Computed values

When CH2NH on Mo(111) is calculated with detailed balance with unit sticking on rev-vdW-DF2 (remark: this method missed its lab check on binding energies), the lg(k_des/s⁻¹) at T = 200 °C is -7.5, the lg(k_des/s⁻¹) at T = 300 °C is -3.2 and the lg(k_des/s⁻¹) at T = 400 °C is -0.2.